## ordered K0.5Li0.5GaAs (P-6m2)
r²SCAN results
computed least direct gap: 0.36 eV